formula	symmetry	method	remark	result
niobium silicide Nb$_5$Si$_3$	No. 140	DFT (r2SCAN)	-	energy given off on taking up H2 0.17 eV per molecule; mass that the first step takes up as H2 0.43 %
Sc$_2$Ni$_2$Sn intermetallic	No. 65	DFT (r2SCAN)	the crystal is unstable	energy given off on taking up H2 1.75 eV per molecule